{"formula": "Pd8Al2Sb", "sg": "#12", "case": "(100) surface plane, film thickness 13.2 Å", "xc": "HSE06", "remark": "doubtful: it includes the strain energy of another functional's geometry", "surface energy [J/m2]": 1.56}
{"formula": "Ga2Sn2Bi", "sg": "I4/mmm", "xc": "TASK", "density of states within about 0.2 eV of the Fermi level [states/eV per atom]": 0.523}
{"formula": "TiMn2S6", "case": "sheet", "xc": "HSE06", "ionization energy [eV]": 6.07}
{"formula": "Mg4Zr4PdAu3In4", "sg": "#215", "xc": "r2SCAN", "formation energy [eV/atom]": -0.42}